Simulation summary

Crystal, Case, Theory, Remark, Si-Si distance in the transition state (breaking bond) [Å], Magnitude of the transition state's imaginary frequency (rigid slab) [cm-1], Net Bader charge on the adsorbate in the transition state [e], Zero-point correction to the forward barrier [eV]
reaction Si2H6* → 2 SiH3* on Si-terminated tetragonal WSi2(112) precovered with 4.0 N(CH3)2 per nm², 1.24 nm² surface supercell, rev-vdW-DF2, DFT didn't follow the whole path, 2.54, 153, -0.05, 0.02
reaction Si3H8* → SiH3SiH2* + SiH3* on Si-terminated PtSi(011) (axes b < a < c) precovered with 15.8 Si per nm², 1.58 nm² surface supercell, rev-vdW-DF2, the search may have missed a lower arrangement of the layer, 2.62, 235, 0.01, -0.04
reaction Si2Cl6* → 2 SiCl3* on Si-terminated C54-TiSi2(111) precovered with 8.8 Si per nm², 1.36 nm² surface supercell, rev-vdW-DF2, DFT didn't follow the whole path, 3.14, 74, -0.58, -0.05
surface reaction Si2H6(ads) → 2 SiH3(ads) on Si-terminated Mo3Si(110) with 3.7 N(CH3)2 per nm² coadsorbed, 1.35 nm² surface supercell, rev-vdW-DF2, "the layer rearranges into a higher form than its reference, and a lower one may exist; the search may have missed a lower arrangement of the layer", 3.35, 6, -0.50, -0.03
"splitting of SiH3SiH2SiH2* into SiH3SiH2* and SiH2* on the (010) face of NiSi terminated by nickel and silicon (b the shortest axis, c the longest)", -, rev-vdW-DF2, "the barrier may be far too high, as the path may not begin at the reactant's lowest pose", 2.58, 183, -0.06, -0.08